optB88-vdW//r2SCAN+rVV10 predicts that the reaction O-H* + HfI4 → O-HfI3* + HI on methylated amorphous SiO2 (a model of SiOCH), with 2.8 Si-CH3 and 1.4 OH per nm² (1.45 nm² cell) (remark: r2SCAN+rVV10 missed its lab check on barriers; one patch of a glass that a learned potential made; the slab may have a lower form) has a barrier height measured from the adsorbed state of 0.47 eV and an apparent barrier (transition state vs. separated reactants) of -0.54 eV. r2SCAN+rVV10 predicts that the etch step F2(g) → F (on 1 Mg and 1 O) + F (on 1 Mg) (F2 breaking its F-F bond) on (100) face of MgO with no preadsorbed species (in-plane cell area of 1.41 nm²) (remark: not checked against measurements; no saddle was found) has a forward barrier from the starting geometry of the path of 0.00 eV. optB88-vdW//r2SCAN+rVV10 gives the reaction MoCl5 → MoCl5* (between the inhibitors) at a full inhibitor layer of butylamine (bound by BuNH2 → C4H10N* + ½ H2; 5.9 per nm²), less one molecule per cell, on clean Mo(110) (supercell area of 1.54 nm²) (remark: not checked against measurements; the adsorbed precursor is ionized, so this holds only at about one per cell; the top may be a constrained point on the way into the layer) a barrier height measured from the adsorbed state of 0.73 eV. HSE06-D3(BJ)//r2SCAN+rVV10 gives the reaction O-Hf(NEt2)3* + H2O → O-Hf(NEt2)2(OH)* + HNEt2 (co-reactant's ligand exchange; following O-H* + Hf(NEt2)4 → O-Hf(NEt2)3* + HNEt2; the grafted Hf is bonded to two O of the surface) on hydroxylated m-HfO2(-111) (2.3 terminal OH nm⁻², 2.3 bridging OH nm⁻²) (surface supercell of 1.31 nm²) (remark: r2SCAN+rVV10 missed its lab check on barriers; a higher saddle may lie on the way; the barrier may be largely the molecule's release from another site) a ΔE‡ (from the adsorbed state) of 1.74 eV, an apparent activation energy (TS relative to the separated reactants) of 0.54 eV and a barrier for the back reaction of the adsorbed products of 0.81 eV. ωB97M-V//r2SCAN+rVV10 predicts that the ligand transfer F* + AlCl(CH3)2 → Cl* + AlF(CH3)2, which hands Cl to a top Al atom (originally bonded to 3 O and 3 F; already with 2 Cl in place of as many F) on F-terminated α-Al2O3(0001) (15.3 F/nm²) (cell area 1.37 nm²) (remark: r2SCAN+rVV10 missed its lab check on barriers; a lower path may exist; a surface atom is also pulled from its site) has a barrier height measured from the adsorbed state of 1.50 eV, an energy of the transition state relative to the isolated reactants of 1.06 eV and a reverse barrier height referenced to an intermediate of 1.27 eV. r2SCAN+rVV10 gives the etch step (*O)(*Si)(*SiH)SiH + F2(g) → (*O)(*Si)SiHF + *SiHF (F2 breaking the Si-Si dimer bond; O inserted in one of its back bonds) on Si(100)-(2×1):H with one H on each dimer atom (cell area 1.18 nm²) (remark: this method missed its lab check on barriers; a lower path may exist; no saddle was found) a barrier height measured from the initial state of the reaction path of 0.00 eV. rev-vdW-DF2 on r2SCAN+rVV10 geometries predicts that the reaction Si-H + HF → Si-F + H2 of one molecule with one Si-H bond in hydrogenated amorphous silicon (a-Si:H) containing 10% hydrogen (H12Si108 supercell) (at one representative 1.5 Å bond, attacked Si with bond lengths Si–H 1.50 Å and Si–Si 2.30, 2.30 and 2.36 Å, leaving H bonded to 1 Si) (remark: barely checked against measurements; a learned potential made the glass; probably about 0.2 eV too low, to judge by coupled cluster on molecules) has a barrier to reaction from the molecule's energetically most favourable state beside the bond of 1.51 eV. HSE06-D3(BJ)//r2SCAN+rVV10 gives the reaction N-H* + Hf(NEtMe)4 → N-Hf(NEtMe)3* + HNEtMe (Hf(NEtMe)4 = tetrakis(ethylmethylamido)hafnium) at a full inhibitor layer of butanal (bound by butanal → C4H8O*; 0.9 per nm²) on non-crystalline Si3N4 with 4.3 surface NH2 and 4.3 surface NH per square nanometer (supercell area of 1.16 nm²) (remark: not checked against measurements; crowded by its periodic images; its edge-sharing tetrahedra may be unusually reactive; one patch of a glass that a learned potential made; the slab has a lower form) a barrier height measured from the adsorbed state of 0.64 eV. rev-vdW-DF2//r2SCAN+rVV10 gives the reaction H* + H* → H2(g) (recombinative desorption) at neighbouring atoms of two dimers in one row (Ge-H and Ge-H) on otherwise clean Si(001)-2×1, with its top layer of Ge (2.36 nm² cell) (remark: r2SCAN+rVV10 missed its lab check on barriers; a state with two lone dangling bonds may have a lower, spin-polarized form) a forward barrier from the beginning of the reaction path of 1.28 eV and a barrier for the back reaction of the adsorbed products of 0.66 eV. HSE06-D3(BJ)//r2SCAN+rVV10 gives the reaction C3H8(g) → CH(CH3)2* + H* (dissociative adsorption; CH(CH3)2 goes to the Si atom and H to the C atom) at an atom of a step's edge and the lower terrace's nearest (bare C and bare Si) on otherwise hydrogen-terminated 4H-SiC(0001) surface with steps one bilayer high (surface supercell of 2.62 nm²) (remark: r2SCAN+rVV10 missed its lab check on barriers) a ΔE‡ (from the adsorbed state) of 0.47 eV, an apparent activation energy (TS relative to the separated reactants) of 0.06 eV, an energy barrier of the reverse step of 2.70 eV and an energetic span δE, max(E_j − E_i) with state j after state i of 0.47 eV. r2SCAN+rVV10 predicts that the reaction H* + H* → H2(g) (recombinative desorption) at two top atoms that surface each other across a trough (Ga-H and As-H) on GaAs (110) surface, otherwise clean (surface supercell of 1.35 nm²) (remark: this method missed its lab check on barriers) has a ΔE‡ of 0.66 eV and a barrier for the back reaction of the adsorbed products of 0.95 eV. RPBE//r2SCAN+rVV10 gives the ligand transfer O* + SO2Cl2 → O-SO2Cl* + Cl*, which hands Cl to a top Mo atom (originally bonded to 6 O) on bare alpha-MoO3(010) (cell area 1.29 nm²) (remark: not checked against measurements; a lower path may exist; the slab may be too thin) a barrier height measured from the adsorbed state of 2.89 eV, an energy of the transition state relative to the isolated reactants of 3.23 eV, an E_b,rev of 1.58 eV and a highest overall barrier between any state and a later state on the energy profile of 3.23 eV.